ordered Mg₀.₄Zn₀.₆O [I4̄m2], under biaxial strain of -1% in the (001) plane by PBEsol -> energy difference ΔE with respect to the unstrained lattice 0.846 meV/atom, average of the two in-plane principal stresses (tension taken as positive) -1.027 GPa
InCu₂Sb [Pmmm] by PBEsol -> theoretical density 7.963 g/cm³, average distance from each atom to its closest neighbor 2.666 Å, lattice constant a 3.391 Å, unit-cell edge length b 4.116 Å, unit-cell edge length c 5.434 Å, average distance from the Cu site to its 6 nearest neighbors 2.683 Å
Ta2PtAl3 [P63/mmc] by EAM (force field) (remark: doubtful: it relaxed to a cell whose proportions differ from the given one's by over 8%) -> lowest optical phonon frequency at Γ (imaginary shown as negative) -55.65 1/cm
ScPt₆In [P4/mmm] by PET-OMat-S (machine-learned potential) -> enthalpy of formation -0.72 eV per atom